[ωB97M-V//ωB97X-D3(BJ)] gaseous BCl3(thf), name: trichloro(tetrahydrofuran)boron: weight of Cl-centered 3p orbitals in the vertical-ionization hole orbital = 100 %, RMS radius of the orbital vacated by vertical ionization = 2.1 Å
[ωB97M-V//ωB97X-D3(BJ)] gaseous SiMeEt, name: ethyl(methyl)silicon: cation relaxation energy (E_relaxed − E_neutral geometry) = -0.44 eV, change in anion energy upon geometry optimization from the neutral structure = -0.12 eV
[transition-state theory with Eckart tunneling on PBE0-D3(BJ)//ωB97X-D3(BJ)] gas-phase reaction CH3CH2OH + SiH(NH2)3 → H2 + Si(NH2)3(OCH2CH3), second reactant: a molecular model of a hydride on nitride; surface modeled: silicon nitride (remark: not checked against measurements): log10 of the bimolecular rate constant in cm³/(molecule·s) at 100 °C (high-pressure limit) = -28.8, log10 of the bimolecular rate constant in cm³/(molecule·s) at 200 °C (high-pressure limit) = -26.0, log10 of the bimolecular rate constant in cm³/(molecule·s) at 300 °C (high-pressure limit) = -24.2, log10 of the bimolecular rate constant in cm³/(molecule·s) at 400 °C (high-pressure limit) = -22.8
[r2SCAN + harmonic transition-state theory] a Ge dangling bond (backed by two O and one Ge) near the interface of GeO2 on Ge(001) (model 2), 1.1 Å into the amorphous GeO2 from interface 1, total charge +1, reaction: Ge-H + H on an anion → bare Ge + H2 (remark: one path at one site in one model; the bonds that change differ from those named; only H's modes are counted; no tunnelling; not checked against measurements): k_H/k_D for the forward reaction at 125 °C = 3.2, k_H/k_D for the forward reaction at 400 °C = 2.1, ratio of reverse rate constants for H and D, k_r(H)/k_r(D), at 125 °C = 1.8, ratio of reverse rate constants for H and D, k_r(H)/k_r(D), at 400 °C = 1.8